Crystal & Space group & Theory & Result \\
\hline
rhombohedral BaSrNiZn & R3m, rhombohedral & r²SCAN+rVV10 & Vzz at the Ba nucleus -7.44 ×10²¹ V/m²; EFG asymmetry parameter η at the Ba site 0.00; modulus of the barium nuclear quadrupole coupling e²Qq/h 42.4 MHz; highest NQR transition frequency for Ba 21.2 MHz; Vzz at the Sr nucleus -0.80 ×10²¹ V/m²; EFG asymmetry parameter η at the Sr site 0.00 \\
orthorhombic Y5ZrIr6 & Cmmm, orthorhombic & DFT (r2SCAN) & mean atomic volume 19.6 A^3/atom \\